DFT results

GGA-PBEsol gives gallium at the zirconium position (GaZr) in monoclinic ZrO<sub>2</sub> (defect charge of -1) a separation between gallium and its 4th closest neighboring oxygen atom of 2.06 Å, a k<sub>stretch</sub>(Ga–O) for the 4th nearest O of 0.5 eV/Å², a separation between gallium and its 5th closest neighboring oxygen atom of 2.12 Å, a k<sub>stretch</sub>(Ga–O) for the 5th nearest O of -0.4 eV/Å², a separation between gallium and its 6th closest neighboring oxygen atom of 2.23 Å and a k<sub>stretch</sub>(Ga–O) for the 6th nearest O of -2.1 eV/Å².